First-principles data

At the r²SCAN+D3(BJ) level, ordered Sn<sub>0.5</sub>Si<sub>0.5</sub>Ge<sub>2</sub>N<sub>4</sub> in C2/m, #12 (remark: doubtful: it includes the strain energy of another functional's geometry) shows an enthalpy of mixing ΔH<sub>mix</sub> from the Imma end members SnGe<sub>2</sub>N<sub>4</sub> and SiGe<sub>2</sub>N<sub>4</sub> of 35.25 meV atom⁻¹.